Within binary-encounter-Bethe (BEB) theory on Hartree-Fock orbitals with an ωB97M-V threshold, gaseous AlMe(CF3) (name: methyl(trifluoromethyl)aluminium) (remark: this method missed its lab check) is found to have a peak total electron-impact ionisation cross-section of 9.87 Å².

Within HSE06 on r2SCAN geometries, a Ga atom (bonded to 4 O; to 5 O without the defect; 3.81 Å from the defect) at an O vacancy (charge +2; the missing O was bonded to 4 Ga; nearest metals Ga at 2.2 Å, Ga at 2.3 Å, Ga at 3.1 Å, Ga at 3.1 Å and Ga at 3.1 Å) in amorphous In-Ga-O with In:Ga = 1:5 (remark: such values missed their lab check; a learned potential made the glass; includes a lasting rearrangement of the glass) is found to have a C_Q (e²qQ/h) of ⁷¹Ga of -22.4 MHz.

An O atom (neighbours Ga at 1.86 Å (which has 4 O), Zn at 2.00 Å (4 O), Zn at 2.01 Å (2 O), Zn at 2.31 Å (4 O); 2.87 Å from the defect) at an O vacancy with one H 2.3 Å away (charge -1; as H on metal; the missing O was bonded to 1 Ga and 3 Zn; the metals nearest to the vacant site are Zn at 1.3 Å, Ga at 1.5 Å, Zn at 2.0 Å, Zn at 2.4 Å and Zn at 3.5 Å) in amorphous Ga-Zn oxide (Ga:Zn = 1:5) was studied in r2SCAN ΔSCF (remark: not checked against measurements; a learned potential made the glass; metals trap two of the electrons, and in HSE06 such forms are almost never as stable as charge +1; without the cell's charged background, about 0.2 eV higher per unit of positive charge), where its O 1s XPS binding energy shift vs. the mean over O atoms in the defect-free film equals 0.24 eV.

diamond (Fd-3m) with Al on 1.56% of the C sites (2.8×10²¹ cm⁻³) (periodic array of neutral dopants, at the undoped r2SCAN lattice, no spin-orbit coupling) was studied in r²SCAN (remark: not checked against measurements; its carriers are neither clearly free nor bound; the valence band edge is ill-defined), where its theoretical average minority-spin in-gap impurity band energy relative to the VBM equals 0.21 eV, its theoretical E_min − EV for the minority-spin impurity band in the band gap equals -0.04 eV, its theoretical top of the minority-spin in-gap impurity band relative to the VBM equals 0.60 eV, its minority-spin (↓) in-gap IB filling equals 71 %, its Al-projected weight of the in-gap impurity band (minority spin) equals 13 % and its combined contribution of the sites adjacent to the Al dopant to the spin-minority defect band in the gap equals 33 %.

the gas-phase ligand exchange WBr5 + Al(CH3)3 → W(CH3)Br4 + Al(CH3)2Br was studied in ωB97M-V//ωB97X-D3(BJ) (ωB97X-V for some structures), where its Eckart transmission coefficient for the highest-energy transition state at 100 °C equals 1, its Eckart transmission coefficient for the highest-energy transition state at 200 °C equals 1, its Eckart transmission coefficient for the highest-energy transition state at 300 °C equals 1 and its Eckart transmission coefficient for the highest-energy transition state at 400 °C equals 1.

Within HSE06 on r2SCAN geometries, an O atom (bonded to 1 In and 2 Ga; 2.65 Å from the defect) at an O vacancy holding one H (charge -1; as H on metal; the missing O was bonded to 1 In, 2 Ga and 1 Zn; nearest metals Ga at 1.5 Å, Zn at 1.7 Å, In at 2.4 Å, Ga at 2.5 Å and Ga at 2.9 Å) in am-InGaZnO₄ (remark: such values missed their lab check; a learned potential made the glass; it may ionize in a larger cell; metals trap two of the electrons, and in HSE06 such forms are almost never as stable as charge +1) is found to have a nuclear quadrupole coupling constant C_Q of ¹⁷O of 4.82 MHz.

Within LAK on r2SCAN geometries, an O atom (bonded to 2 In and 2 Zn; 2.41 Å from the defect) at interstitial H (charge -1; as a hydroxyl; nearest metals Zn at 2.4 Å, Zn at 2.7 Å, In at 2.7 Å, In at 2.9 Å and In at 2.9 Å) in amorphous In-Ga-Zn oxide (In:Ga:Zn = 3:1:1) (remark: such values missed their lab check; a learned potential made the glass; metals trap two of the electrons, and in HSE06 such forms are almost never as stable as charge +1; includes a lasting rearrangement of the glass) is found to have a nuclear quadrupole coupling constant C_Q of ¹⁷O of 2.36 MHz.

AlH₂(CH₃)* → AlH(CH₃)* + H* on the Al-terminated Ni₂Al₃(101̄1) surface was studied in rev-vdW-DF2 (remark: this method missed its lab check), where its activation energy (Ea) relative to the adsorbed reactant state equals 0.29 eV and its apparent activation energy relative to the gas-phase reactant equals -2.01 eV.

Within HSE06 (partly with r2SCAN force constants) + T-matrix, a substitutional Te dopant in cubic diamond (carbon) (charge -1, 1 unpaired electron, Te relaxed off the site) (remark: not checked against measurements; leaves out scattering by the defect's spin or reorientation; from a small supercell, whose images affect the defect strongly) is found to have a lowest phonon resonance frequency (sharp or broad resonance) in the scattering phase shifts of 5.5 THz.

Within harmonic transition-state theory on rev-vdW-DF2, the elementary step CH₃CH₂CH₂* → CH₃CHCH₂* + H* at the Hf/N-terminated (100) surface of HfN (remark: this method missed its lab check on barriers) is found to have a log10 of the rate constant of the forward reaction in s⁻¹ at 200 °C of 3.9, a log10 of the rate constant of the forward reaction in s⁻¹ at 300 °C of 5.5, a log10 of the rate constant of the forward reaction in s⁻¹ at 400 °C of 6.6 and a log10 of the reverse rate constant in s⁻¹ at 300 °C, per site at unit coverages of 7.1.

an interfacial O-vacancy–NH complex at the Al₂O₃/Si(001) heterojunction (0.2 Å into the amorphous Al2O3 from interface 1, the upper (001) face of Si against Al2O3) was studied in r²SCAN (remark: one site in one model; not checked against measurements), where its NH-radical binding energy (bound if >0), q = 0 before and after binding equals 5.53 eV, its NH binding energy (positive = bound), free-radical reference, Fermi level at the top of the Si valence band equals 5.53 eV, its passivation energy relative to a free NH radical (positive for binding), mid-gap Fermi level in Si equals 5.53 eV and its Eb (>0 bound, free NH radical reference) with EF at the CBM of Si equals 5.53 eV.

Within HSE06 on r2SCAN geometries, an O atom (bonded to 2 Ga and 1 Zn; 3.14 Å from the defect) at an O vacancy holding one H (charge -1; as H on metal; the missing O was bonded to 3 Ga; nearest metals Ga at 1.5 Å, Ga at 1.7 Å, Ga at 2.1 Å, Zn at 3.6 Å and Ga at 3.6 Å) in amorphous Ga-Zn-O with Ga:Zn = 2:1 (remark: such values missed their lab check; a learned potential made the glass; metals trap two of the electrons) is found to have a nuclear quadrupole coupling constant C_Q of ¹⁷O of 5.04 MHz.